{"compound": "Ni substituting for Al at the Σ7 (321)[-111] symmetric tilt grain boundary in CsCl-type NiAl", "system": "1.09 solute atoms per nm²", "method": "DFT (r2SCAN)", "remark": "not checked against measurements", "segregation energy relative to the equivalent site in bulk NiAl (negative if bound), most stable site [eV]": -0.52}